Simulation summary

formula; case; method; remark; result
gaseous NiCpH; name: (cyclopentadienyl)hydridonickel; ωB97M-V//ωB97X-D3(BJ); spin-contaminated; "C 2p character of the vertically ionized orbital 63 %; Ni 3d character of the vertically ionized orbital 16 %; Ni 4s character of the vertically ionized orbital 11 %; H 1s character of the vertically ionized orbital 8 %; hole-orbital RMS radius (vertical ionisation) 1.9 Å"
amorphous In-Ga-Zn oxide (In:Ga:Zn = 4:2:3); Zn atom (bonded to 4 O at 1.96 to 1.99 Å), defect-free, quenched sample 2; r2SCAN; "such values missed their lab check; a learned potential made the glass; the sign means little, as η is near 1"; "zinc-67 quadrupolar coupling C_Q 6.6 MHz; η (EFG) 0.95"
adlayer of Cp on Si-terminated MnP-type RhSi(011) (axes b < a < c); 1.58 nm² surface supercell; rev-vdW-DF2; "not checked against measurements; a forced packing, past saturation"; average formation energy per adsorbate with respect to CH4 and H2 gases, 5.7 adsorbates/nm² 6.01 eV
freestanding HfO2 membrane with (-101) faces and 8 cation layers, derived from the monoclinic P21/c polymorph; substitutional NH on O sites, 3 per side per 35 Å² cell; one-shot HSE06 on r2SCAN+rVV10 orbitals and geometries; "not checked against measurements; sensitive to the arrangement of H; the k-mesh can miss a band edge"; mean electron affinity χ of the two faces, referenced to the bulk conduction band minimum 0.41 eV
bare Al(111); "Cl atom (bonded to Si, and to Al of the surface; one of 2 alike) of intact adsorbed SiH2Cl2, coverage 0.91 per nm²"; r2SCAN+rVV10; "partly dissociated, with a bond stretched by over 18%; at best metastable, as a reacted form is lower"; "internuclear distance of the chlorine-silicon bond 2.45 Å; bond length between adsorbate Cl and surface Al 2.34 Å; vertical distance above the highest heavy atom of the adsorbate-free surface 2.6 Å"
bare Cu(111); ordered monolayer of the phosphonic acid C18H39O3P (R-PO(OH)2 → RPO3H* + ½ H2, R = octadecyl), 5.21 molecules per nm², 2 per cell; rev-vdW-DF2; "this kind of calculation missed its lab check; such tilts were far too large"; average tail tilt angle from the surface normal 30 deg
low-density a-InGaZnO4 model with ρ = 4.75 g·cm⁻³; "H atom (of a hydroxyl; nearest O at 0.993 and 1.71 Å; its O has Ga at 1.87 Å (which has 4 O), In at 2.19 Å (6 O), In at 2.60 Å (5 O)) at interstitial H (charge +1; as a hydroxyl; nearest metals Ga at 2.3 Å, Ga at 2.6 Å, In at 2.7 Å, Ga at 2.9 Å and Ga at 3.1 Å)"; HSE06 on r2SCAN geometries; "such values missed their lab check, which had only other elements; a learned potential made the glass; includes a lasting rearrangement of the glass"; "²H C_Q 0.212 MHz; η (EFG) 0.09"
B3 aluminum arsenide; Bi dopant on an As site; HSE06; "not converged with the cell's size; spin-orbit coupling matters here, and is left out; a charge may not be stable"; "trap level Et − Ev (+/0) 0.09 eV; trap depth Ec − Et (+/0) 2.00 eV"